Simulation summary

* inverse Heusler Fe2CoSi (F-43m), transition: Curie: PBE linear response, mean field Curie temperature TC in the mean-field approximation (linear-response method) 1379 K
* Li2MnO4Si (P1), transition: Curie: r2SCAN linear response, mean field Curie temperature TC in the mean-field approximation (linear-response method) 199 K
* Mn2Ni6H (Fm-3m), transition: Curie: PBE linear response, mean field Curie temperature TC in the mean-field approximation (linear-response method) 982 K
* F3Mn (R-3), transition: Curie: r2SCAN linear response Curie temperature TC in the mean-field approximation (linear-response method) 579 K, spin wave stiffness coefficient calculated by the linear-response method 171 meV Å²